Calculated properties

With DFT (r2SCAN), we obtain for half-Heusler NiMgSb(100) (outermost layer MgSb, subsurface Ni and, on the other side, outermost layer Ni, subsurface MgSb) a mean surface energy of 1.26 J/m² and a mean tensile surface stress averaged over directions of 0.3 N/m.

With hybrid DFT (HSE06), we obtain for a Zn_Al center in wurtzite AlN (P63mc) (remark: further charges may be stable) a transition level above valence band (+1/0) of 0.17 eV, a transition level below conduction band (+1/0) of 5.43 eV, a transition level above valence band (0/-1) of 0.93 eV and a transition level below conduction band (0/-1) of 4.67 eV. Experimentally, AlN (wurtzite, P63mc) has a defect level above the valence band of 740 meV, or 0.74 eV (film, for Zn, acceptor, photoluminescence).

With r2SCAN+rVV10 with HSE06 band edges, we obtain for a Li_Cd center in Zn2CdTe3 (Cc) (in the growth limit that most favours this defect) a formation energy with Fermi level at valence band top (charge 0) of 0.89 eV and a formation energy with Fermi level at valence band top (charge -1) of 0.95 eV.

Calculations on a Ga_Sn center in SnS2O6 (P21/c) (in the growth limit that most favours this defect) with r2SCAN with HSE06 band edges (remark: further charges may be stable) yield a formation energy with Fermi level at valence band top (charge 0) of 1.14 eV and a formation energy with Fermi level at valence band top (charge -1) of 3.05 eV.

With r2SCAN with HSE06 band edges, we obtain for a Mg_Ge center in MgAg2GeS4 (I-4) a unpaired electrons (charge 0) of 2, a unpaired electrons (charge -1) of 1 and a unpaired electrons (charge -2) of 0.00.

Calculations on PtP2O6F2 (P-3) with r2SCAN+rVV10 yield a layer electron affinity of 4.98 eV, a layer thickness between outermost nuclei of 6.23 Å, a layer strain when freed of -0.2 %, a layer spacing in the crystal of 6.79 Å and a shortest contact between layers of 2.83 Å.

With r2SCAN with HSE06 band edges, we obtain for a Li_Ca center in CaBa2C6O6N6 (R-3) (remark: further charges may be stable) a zero phonon line (electron capture at charge 0) of 4.88 eV, a relaxation energy (electron capture at charge 0) of 1.14 eV, a mean phonon energy (electron capture at charge 0) of 114 meV, a classical barrier to nonradiative capture (electron capture at charge 0) of 3.04 eV, an emission peak if radiative (electron capture at charge 0) of 3.73 eV and an emission width at 300 K (electron capture at charge 0) of 0.86 eV.

With r2SCAN with HSE06 band edges, we obtain for a V_S center in Li4P2S6 (P-3m1) (Wyckoff 6i, x = 0.44, y = 0.56, z = 0.75, growth conditions giving the defect its lowest formation energy) (remark: further charges may be stable) a formation energy with Fermi level in mid gap of 0.56 eV.